DFT results

Task: estimate the DFT (r2SCAN) result for Cd2 I6 Zn1 in Ccce.
Answer: V/N 41.6 Å³ per atom

Task: estimate the r2SCAN with the gap of HSE06, with independent particles result for ordered Zr0.75Ti0.25OS in R3.
Answer: maximum refractive index over all polarization directions at a wavelength of 532 nm 2.90